{"compound": "amorphous indium zinc oxide with an atomic In:Zn ratio of 5:1", "system": "O atom (bonded to 3 In; 2.87 Å from the defect) at an O vacancy (charge 0; the missing O was bonded to 4 In; nearest metals In at 1.9 Å, In at 1.9 Å, In at 2.3 Å, In at 2.4 Å and In at 3.8 Å)", "method": "LAK on r²SCAN geometries", "remark": "such values missed their lab check; a learned potential made the glass; it may ionize in a larger cell", "quadrupole coupling C_Q of ¹⁷O [MHz]": 6.11}
{"compound": "amorphous indium gallium oxide with an atomic In:Ga ratio of 1:2", "system": "O atom (bonded to 2 Ga; to 1 In and 2 Ga without the defect; 3.69 Å from the defect) at an O vacancy holding one H (charge +1; as H on metal; the missing O was bonded to 2 In and 1 Ga; nearest metals Ga at 1.9 Å, In at 2.7 Å, Ga at 3.0 Å, Ga at 3.2 Å and In at 3.2 Å)", "method": "r2SCAN meta-GGA", "remark": "such values missed their lab check; a learned potential made the glass", "quadrupole coupling C_Q of ¹⁷O [MHz]": 4.19, "field-gradient asymmetry η": 0.80}
{"compound": "amorphous Ga-Zn oxide (Ga:Zn = 1:5)", "system": "O atom (bonded to 2 Ga and 1 Zn; 2.78 Å from the defect) at an O vacancy holding one H (charge +1; as H on metal; the missing O was bonded to 1 Ga and 3 Zn; nearest metals Ga at 1.8 Å, Zn at 2.1 Å, Zn at 2.6 Å, Zn at 2.8 Å and Ga at 3.2 Å)", "method": "r2SCAN meta-GGA", "remark": "such values missed their lab check; a learned potential made the glass", "quadrupole coupling C_Q of ¹⁷O [MHz]": 5.58, "field-gradient asymmetry η": 0.63}
{"compound": "amorphous gallium zinc oxide with an atomic Ga:Zn ratio of 5:1", "system": "O atom (bonded to 3 Ga and 1 Zn; 2.43 Å from the defect) at an O vacancy (charge +2; the missing O was bonded to 3 Ga; nearest metals Ga at 2.6 Å, Ga at 2.7 Å, Ga at 2.8 Å, Ga at 3.0 Å and Ga at 3.4 Å)", "method": "r2SCAN meta-GGA", "remark": "such values missed their lab check; a learned potential made the glass; the sign means little, as η is near 1", "quadrupole coupling C_Q of ¹⁷O [MHz]": 4.72, "field-gradient asymmetry η": 0.96}
{"compound": "a-In–Ga–Zn–O with cation ratio In:Ga:Zn = 3:2:1", "system": "O atom (bonded to 1 In and 2 Ga at 1.85 to 2.17 Å), melt-quench model no. 7, without defects", "method": "LAK on r²SCAN geometries", "remark": "such values missed their lab check; a learned potential made the glass", "quadrupole coupling C_Q of ¹⁷O [MHz]": 5.03}
{"compound": "a-In–Ga–Zn–O with cation ratio In:Ga:Zn = 10:1:1", "system": "O atom (bonded to 4 In; 3.23 Å from the defect) at an O vacancy (charge +2; the missing O was bonded to 3 In and 1 Ga; nearest metals Ga at 2.0 Å, In at 2.3 Å, In at 2.4 Å, In at 2.9 Å and In at 3.5 Å)", "method": "HSE06 on r²SCAN geometries", "remark": "such values missed their lab check; a learned potential made the glass; includes a lasting rearrangement of the glass", "quadrupole coupling C_Q of ¹⁷O [MHz]": 2.63}
{"compound": "amorphous indium gallium oxide with an atomic In:Ga ratio of 2:1", "system": "O atom (bonded to 1 In and 2 Ga; 3.35 Å from the defect) at an O vacancy (charge 0; the missing O was bonded to 2 In and 1 Ga; nearest metals Ga at 1.7 Å, In at 1.9 Å, In at 2.4 Å, In at 3.0 Å and Ga at 3.1 Å)", "method": "HSE06 on r²SCAN geometries", "remark": "such values missed their lab check; a learned potential made the glass", "quadrupole coupling C_Q of ¹⁷O [MHz]": 5.25}
{"compound": "amorphous indium zinc oxide with an atomic In:Zn ratio of 1:2", "system": "O atom (bonded to 4 Zn; to 1 In and 3 Zn without the defect; 2.65 Å from the defect) at an O vacancy holding one H (charge -1; as H on metal; the missing O was bonded to 4 Zn; nearest metals Zn at 1.7 Å, Zn at 1.8 Å, Zn at 2.3 Å, Zn at 3.2 Å and Zn at 3.4 Å)", "method": "HSE06 on r²SCAN geometries", "remark": "such values missed their lab check; a learned potential made the glass; it may ionize in a larger cell; metals trap two of the electrons, and in HSE06 such forms are almost never as stable as charge +1; includes a lasting rearrangement of the glass", "quadrupole coupling C_Q of ¹⁷O [MHz]": 2.73}